Mg3BeGa5 (space group P-62m), (11-20) surface / DFT (r2SCAN) / surface formation energy 0.84 J/m2
Sc2WOs3 (space group P-3m1), (01-12) surface / DFT (r2SCAN) / surface formation energy 2.62 J/m2
monoclinic Na2Li2ZnTeO6 (010) surface (space group C2/m) / DFT (r2SCAN) / surface formation energy 0.53 J/m2
orthorhombic lutetium fluoride (010) surface / DFT (r2SCAN) / surface formation energy 0.62 J/m2
tetragonal indium(I) chloride (001) surface (space group P4/nmm) / r2SCAN+rVV10 / surface formation energy 0.20 J/m2
monoclinic Pb8RhTi15O39F (110) surface (space group Cm) / DFT (r2SCAN) / surface formation energy 0.59 J/m2
cubic hafnium (411) surface (space group Im-3m) / DFT (r2SCAN) (remark: perhaps lowered by a distortion) / surface formation energy 1.67 J/m2
Cd2ZnBeTe4 (space group I-4), (103) surface / DFT (PBEsol) / surface formation energy 0.47 J/m2
orthorhombic BaIrGa4 (001) surface (space group Pmma) / DFT (r2SCAN) / surface formation energy 0.67 J/m2
tetragonal NaIr3GaAl2 (001) surface (space group P4/nmm) / r2SCAN+rVV10 / surface formation energy 0.30 J/m2
tetragonal La5ON4 (100) surface (space group I4/m) / r2SCAN+rVV10 / surface formation energy 1.10 J/m2
ZrPd3 (space group P63/mmc), (0001) surface / DFT (r2SCAN) / surface formation energy 1.59 J/m2
tetragonal Mn3Al3Ge (001) surface (space group P4/nmm) / DFT (r2SCAN) / surface formation energy 1.24 J/m2
trigonal Ti4Co7Ge (10-11) surface (space group P-3m1) / DFT (r2SCAN) / surface formation energy 2.45 J/m2
hexagonal Lu3CuSiS7 (20-21) surface (space group P63) / DFT (r2SCAN) / surface formation energy 0.69 J/m2
DyTaO4 (space group P2/c), (11-1) surface / DFT (r2SCAN) / surface formation energy 0.99 J/m2
cubic Ti3TaIr2O (100) surface (space group Fd-3m) / DFT (r2SCAN) / surface formation energy 2.46 J/m2
SrNd2Ga2O7 (space group P42/mnm), (113) surface / DFT (r2SCAN) / surface formation energy 1.48 J/m2
La2Ce2O7 (space group Fd-3m), (111) surface / r2SCAN+rVV10 (remark: may be polar) / surface formation energy 1.27 J/m2
triclinic Ta11O2 (001) surface (space group P1) / DFT (r2SCAN) / surface formation energy 2.45 J/m2
rhombohedral ordered PbHf0.8Zr0.2O3 (11-20) surface (space group R3c) / DFT (r2SCAN) / surface formation energy 1.26 J/m2
NbCuAg (space group P-6m2), (11-22) surface / DFT (r2SCAN) / surface formation energy 1.81 J/m2
tetragonal HfZr2Ge (001) surface (space group P42/n) / DFT (PBEsol) / surface formation energy 1.94 J/m2
rhombohedral BiSc2SbO6 (01-12) surface (space group R3) / DFT (r2SCAN) (remark: may be polar) / surface formation energy 0.94 J/m2